Simulation summary

r2SCAN meta-GGA gives orthorhombic IrTaP [Pnma, #62] a DOS near EF (about ±0.4 eV) of 0.621 states/eV per atom.
r2SCAN meta-GGA predicts that hexagonal HgAgHf4N2 [P-6m2, #187] (1:1 superlattice) has a DOS near EF (about ±0.4 eV) of 0.389 states/eV per atom.
GGA-PBEsol predicts that orthorhombic AuCuSc4Hf2 [Pmmm, #47] (2:2 superlattice) has a DOS near EF (about ±0.4 eV) of 1.112 states/eV per atom.
DFT-LDA predicts that rhombohedral MoS2 [R-3m, #166] has a DOS near EF (about ±0.4 eV) of 0.460 states/eV per atom.